Calculated properties

compound, theory, electron barrier from the first layer into the second [eV], calculated first layer's gap [eV], calculated second layer's gap [eV]
"In0.125Al0.875N/GaN heterostructure, coherently strained to (10−10)-oriented Al0.25Ga0.75N", HSE06 + spin-orbit coupling, -0.496, 4.286, 3.310